1. Sc$_4$TiIn$_5$ in No. 123: DFT (LDA) magnetization M 0.0 Bohr magnetons per atom